Computed values

According to r2SCAN+rVV10, the reaction Si3H8(g) + H* → Si2H5* + SiH4(g) (exchange with a surface group; the molecule's Si atom gives one of its own H atoms to the leaving group, and takes the surface's) at a surface Ge atom on (2×1) phase of H-covered Ge(001) (2.56 nm² supercell) (remark: not checked against measurements) has an activation barrier (from the adsorbed state) of 1.85 eV, a transition-state energy (relative to the separated reactants) of 1.40 eV, a reverse barrier (from the adsorbed products) of 2.09 eV and an overall barrier (largest rise from any state to a later one, desorption included) of 1.85 eV.